Benchmark for Cu3P (P-3c1)

### Lattice constant c
| source | value | notes |
|---|---|---|
| DFT (PBE) | 7.208 Å | calculated |
| expt. | 7.14 Å | D0_21 |

### Lattice constant a
| source | value | notes |
|---|---|---|
| DFT (PBE) | 6.996 Å | calculated |
| expt. | 6.954 Å | - |